Computed values

| compound | symmetry | system | theory | donor level below the CBM [eV] |
|---|---|---|---|---|
| rhombohedral double perovskite Ba₂BiTaO₆ | - | point defect Ba_{Bi} | r2SCAN, against HSE06's band edges | 3.60 |
| CaMg2P2 | P-3m1 | P vacancy | a hydrogen-like model (on r2SCAN+rVV10's band mass) | 0.03 |